{"formula": "C", "sg": "No. 227", "case": "substitutional Au atom (AuC), charge +2, spin 1/2, about C3v symmetry, nucleus: C with 4 C at 1.52 to 1.55 Å, 2.25 Å from the atom with the most spin, mean of 3 alike", "xc": "HSE06", "principal ¹³C hyperfine value (smallest in size) [MHz]": 27.3, "principal ¹³C hyperfine value (middle in size) [MHz]": 27.6, "principal ¹³C hyperfine value (largest in size) [MHz]": 42.2, "core-polarization part of the isotropic ¹³C hyperfine coupling [MHz]": -4.42}
{"formula": "4H-SiC", "sg": "No. 186", "case": "S at the C position paired with vanadium at the Si position, 4H polytype, charge 0, spin 3/2, on the quasi-cubic site of C and the quasi-cubic site of Si, about Cs symmetry, nucleus: C with 3 Si at 1.81 to 1.83 Å and 1 V at 2.04 Å, 2.04 Å from the atom with the most spin, mean of 2 alike", "xc": "HSE06", "principal ¹³C hyperfine value (smallest in size) [MHz]": -8.58, "principal ¹³C hyperfine value (middle in size) [MHz]": -8.81, "principal ¹³C hyperfine value (largest in size) [MHz]": -11.0, "core-polarization part of the isotropic ¹³C hyperfine coupling [MHz]": 0.24}